{"formula": "NH2/NH-terminated amorphous Si3N4 (4.3 NH2/nm², 4.3 NH/nm²)", "case": "(ethylcyclopentadienyl)(pyrrolyl)ruthenium adsorbed on a full inhibitor layer of acetylacetone (enol) (bound by Hacac + NH2* → C5H7O2* + NH3; 3.4 per nm²), cell footprint 1.16 nm²", "xc": "optB88-vdW//r2SCAN+rVV10", "remark": "not checked against measurements; one patch of a glass that a learned potential made; the slab has a lower form", "adsorption energy for molecular (undissociated) adsorption, negative if favorable [eV]": -0.90}
{"formula": "clean tungsten (110) surface", "case": "HfCl4 adsorbed on a full inhibitor layer of 2,2,6,6-tetramethyl-3,5-heptanedione (enol) (bound by Hthd → C11H19O2* + ½ H2; 1.3 per nm²), cell footprint 1.48 nm²", "xc": "r2SCAN+rVV10", "remark": "not checked against measurements; it binds more strongly between the inhibitors", "adsorption energy for molecular (undissociated) adsorption, negative if favorable [eV]": -0.55}
{"formula": "amorphous WO3 with 4.1 OH per nm² (a model of tungsten's native oxide)", "case": "tetrakis(ethylmethylamido)hafnium adsorbed, 1.46 nm² cell", "xc": "r2SCAN+rVV10", "remark": "not checked against measurements; one patch of a glass that a learned potential made", "adsorption energy for molecular (undissociated) adsorption, negative if favorable [eV]": -1.91}
{"formula": "amorphous SiO2 with 4.1 OH per 100 Å² of surface", "case": "Hf(NO3)4 adsorbed on a full inhibitor layer of acetic acid (bound by AcOH + OH* → C2H3O2* + H2O; 3.4 per nm²), cell footprint 1.45 nm²", "xc": "ωB97M-V//r2SCAN+rVV10", "remark": "not checked against measurements; one patch of a glass that a learned potential made; the slab has a lower form", "adsorption energy for molecular (undissociated) adsorption, negative if favorable [eV]": -1.55}
{"formula": "amorphous Ta2O5 with 4.7 OH per 100 Å² of surface", "case": "MoO2Cl2 adsorbed on a full inhibitor layer of (dimethylamino)trimethylsilane (bound by SiMe3(NMe2) + H* → SiC3H9* + C2H7N; 3.9 per nm²), cell footprint 1.27 nm²", "xc": "HSE06-D3(BJ)//r2SCAN+rVV10", "remark": "not checked against measurements; one patch of a glass that a learned potential made; the slab has a lower form", "adsorption energy for molecular (undissociated) adsorption, negative if favorable [eV]": -0.55}
{"formula": "clean ruthenium (0001) surface", "case": "bis(ethylcyclopentadienyl)ruthenium adsorbed on a full inhibitor layer of pentanenitrile (bound by BuCN → C5H8N* + ½ H2; 2.5 per nm²), less one molecule per cell,, cell footprint 1.57 nm²", "xc": "rev-vdW-DF2//r2SCAN+rVV10", "remark": "not checked against measurements", "adsorption energy for molecular (undissociated) adsorption, negative if favorable [eV]": -0.76}
{"formula": "clean molybdenum (110) surface", "case": "MoCl5 adsorbed on a full inhibitor layer of butyl(dimethylamino)dimethylsilane (bound by SiMe2(nBu)(NMe2) → SiC8H20N* + ½ H2; 2.0 per nm²), cell footprint 1.54 nm²", "xc": "r2SCAN+rVV10", "remark": "not checked against measurements; the adsorbed precursor is ionized, so this holds only at about one per cell", "adsorption energy for molecular (undissociated) adsorption, negative if favorable [eV]": -2.58}
{"formula": "Cu2O(100) with 5.6 bridging OH per nm² (a model of copper's native oxide)", "case": "bis(cyclopentadienyl)cobalt adsorbed, 1.43 nm² cell", "xc": "optB88-vdW//r2SCAN+rVV10", "remark": "not checked against measurements", "adsorption energy for molecular (undissociated) adsorption, negative if favorable [eV]": -0.81}